First-principles data

interstitial H near the interface of SiO2 on relaxed Si0.25Ge0.75(001), 8.6 Å into the Si0.25Ge0.75 from interface 1, bonded to 1 Ge + 1 Si at charge +1, bonded to 1 Si at charge -1 by HSE06 (remark: one site in one model; a metastable level; this method missed its lab check) => E_t − E_v (+1/0), Si0.25Ge0.75 0.61 eV, E_C − E_t (+1/0, Si0.25Ge0.75) 0.22 eV, thermodynamic transition level ε(+1/0) relative to the valence band maximum of amorphous SiO2 4.98 eV, (+1/0) charge transition level below the CBM of amorphous SiO2 2.49 eV, E_t − E_v (0/-1), Si0.25Ge0.75 0.04 eV, E_C − E_t (0/-1, Si0.25Ge0.75) 0.79 eV